First-principles data

a-SiO2 surface at a coverage of 4.1 F atoms per nm², band of the Si-F stretch of F bonded to Si (mixed with the motion of the slab's own bonds; 4 modes per cell), 1.5 nm² supercell / PBEsol (remark: such values missed their lab check in r2SCAN+rVV10; one small patch, and a learned potential made the glass) / harmonic wavenumber (intensity-weighted mean) 939 cm-1
clean Pt(111), reaction Hf(NMe2)4 → Hf(NMe2)3* + NMe2* (Hf(NMe2)4 = tetrakis(dimethylamido)hafnium) at a full inhibitor layer of acetylacetone (enol) (bound by Hacac → C5H7O2* + ½ H2; 2.4 per nm²), 10 Pa gas pressure, 1.67 nm² cell / transition-state theory on r²SCAN+rVV10 (remark: not checked against measurements; from a constrained structure, not a true saddle; other bonds change too; the inhibitors move aside, over an unknown barrier; the product can fall back, so it assumes a further step that takes 1 s; with estimated vibrations) / log10 of the net rate per site in s⁻¹, ignoring competing reactions (150 °C) -14.6 / log10 of the net rate per site in s⁻¹, ignoring competing reactions (250 °C) -15.2 / log10 of the net rate per site in s⁻¹, ignoring competing reactions (350 °C) -15.6
amorphous In-Ga-Zn oxide (In:Ga:Zn = 3:1:2), Ga atom (bonded to 4 O; 3.88 Å from the defect) at an O vacancy (charge 0; the missing O was bonded to 3 In; nearest metals In at 1.8 Å, In at 1.8 Å, In at 2.1 Å, Ga at 3.6 Å and Zn at 3.7 Å) / r2SCAN (remark: such values missed their lab check; a learned potential made the glass) / quadrupole coupling C_Q of ⁷¹Ga -17.0 MHz / field-gradient asymmetry η 0.09
the aqueous cleavage of the Si-N bond of Si(CH3)(OH)2-NHSiH3 (a cluster model of SiCN) by acid hydrolysis with H3O⁺, 3 further explicit waters, etchant at 1 mol/L, associative path / r²SCAN-D4/SMD//B3LYP-D4 (remark: this method missed its lab check; the change with temperature is unreliable; ωB97M-V's Si-N barriers are far below those from measured etch rates) / log10 of the Eyring rate per bond in s⁻¹ (80 °C, 1 mol/L of etchant) 5.0 / log10 of the Eyring rate per bond in s⁻¹ (160 °C, 1 mol/L of etchant) 4.5